- a-InGaZnO4, O atom (bonded to 1 In, 2 Ga and 1 Zn; 3.16 Å from the defect) at an O vacancy (charge 0; the missing O was bonded to 2 In and 1 Ga; nearest metals Ga at 1.7 Å, In at 1.9 Å, In at 2.7 Å, In at 3.5 Å and In at 3.6 Å): r2SCAN (remark: not checked against measurements; a learned potential made the glass; with the core hole its sign may differ) O 1s binding energy shift without final-state effects, relative to the O average in the defect-free film 0.07 eV, O 1s binding energy shift in the initial-state approximation, relative to the same atom without the defect 0.14 eV